- La3YZr4O14 (R-3m, no. 166): DFT-r2SCAN volume per atom 14 A^3/atom
- CuPt-ordered InAlP2 (R3m), neutral Li interstitial, 28-atom cell, from the pure elements: DFT-PBE energy of formation 0.3 eV
- Zr2N (P4_2/mnm, no. 136), substitutional Se on the N site (SeN), 1 in 8: LAK (remark: doubtful: it includes the strain energy of another functional's geometry) energy of substitution 3.0 eV
- Hg3Zn2SeTe4 (R3m), (11-20) surface, 4.4 Å film: r2SCAN+D4 (remark: doubtful: it includes the strain energy of another functional's geometry) surface energy γ 0.2 J m-2
- ReSb4 (P-1, no. 2), (010) surface, 6.5 Å film: DFT-PBEsol electronic density of states near the Fermi level (within about 0.2 eV) 0.551 states/eV per atom
- HgInAlTe4 (I-4), neutral Te-on-In antisite, 35-atom cell: PBE+D3(BJ) net spin magnetization integrated over the cell 0.978 μB, maximum atom-resolved spin moment 0.395 μB
- Al3BP4 (P-43m): AM05 alloy formation enthalpy from the F-43m parent compounds BP and AlP 154.7 meV atom⁻¹
- Sr3In6PbAs5 (P3, no. 143), far pair: DFT-r2SCAN minimum Pb–Pb separation 6.609 angstrom